AM05 predicts that Mg8Pt4Pd2ZnIn (space group P2/m) (remark: doubtful: it includes the strain energy of another functional's geometry) has a Mg4Pt2PdIn–Mg4Pt2PdZn mixing energy (R-3m endmembers as reference) of 1.653 meV/atom.